Computed values

According to BEEF-vdW, neutral antisite Zn on the Fe sublattice (site 2 of 3) in tetragonal Fe3ZnAl4 (P4/mmm) (32-atom cell, μ_i = μ_i(pure element)) (remark: doubtful: it includes the strain energy of another functional's geometry) has a ΔE_f of 0.22 eV.

At the DFT-r2SCAN level, a neutral Sc vacancy in Sc2CoAl3 (P63/mmc) (36-atom cell, from the pure elements) shows a ΔE_f of 2.77 eV.